First-principles data

With MACE-MPA-0 (machine-learned potential), we obtain for MgAl2HfO6 (R3) a B0 of 168 GPa. With PET-OMAD-S (machine-learned potential), we obtain for NaNbSe2 (P6_3/mmc) a B0 of 64 GPa. With PET-OMAD-S (machine-learned potential), we obtain for ZrHf2CuN (P4/mmm) a B0 of 160 GPa. With PET-MAD-S 1.6 (machine-learned potential), we obtain for SrSnTe2 (R-3m) a B0 of 37 GPa.